| compound | case | theory | remark | mass-weighted displacement ΔQ between the charge states (-1/-2) [amu^½ Å] | largest displacement of an atom between the charge states (-1/-2) [Å] |
|---|---|---|---|---|---|
| beta-Si<sub>3</sub>N<sub>4</sub> | H-P pair (H<sub>i</sub>–P<sub>Si</sub>), M<sub>tot</sub> = 1 μ_B at q = -1, M<sub>tot</sub> = 0 μ_B at q = -2 | DD-r²SCAN | it has rearranged away from the named sites; one charge is never the lowest (negative U) | 2.09 | 0.25 |